Calculated properties

Task: estimate the DFT-r2SCAN result for Y4SiS3 (I4/mmm).
Answer: electrons per atom (filled shells, Y 4d) 2.1, electrons per atom (filled shells, Si 3p) 3.2, band centre from the Fermi level (filled shells, Si 3p) -2.20 eV, electrons per atom (filled shells, S 3p) 4.7 and band centre from the Fermi level (filled shells, S 3p) -5.20 eV

Q: What does DFT-r2SCAN give for LaYB12 (Fm-3m)?
A: The electrons per atom (filled shells, B 2p) is 2.4 and the band centre from the Fermi level (filled shells, B 2p) is -6.03 eV.

Task: estimate the r2SCAN+rVV10 result for Ba2YAlSe5 (P-1).
Answer: bulk modulus 38 GPa

Task: estimate the DFT-r2SCAN result for Sn4NiCoY2 (Pm).
Answer: mean Bader basin volume (Y) 17.2 Å³, mean Bader basin volume (Co) 17.2 Å³, mean Bader basin volume (Ni) 17.2 Å³ and mean Bader basin volume (Sn) 26.9 Å³

Q: What does DFT-r2SCAN give for Al4Ag4Ca (I4/m)?
A: The formation energy is -0.13 eV/atom.

Q: What does r2SCAN+rVV10 give for InCs3As2 (Ibam)?
A: The formation energy is -0.63 eV/atom.

Task: estimate the r2SCAN+rVV10 result for HfAg2K2Te4 (C222).
Answer: quadrupole coupling size (Hf) 105 MHz, highest NQR line (Hf) 22.2 MHz, field gradient Vzz (Te) 15.0 ×10²¹ V/m² and field gradient's asymmetry (Te) 0.84

Q: What does r2SCAN+rVV10 give for C13H4O2S5 (P-1)?
A: The mean electron effective mass is 4.70 m_e.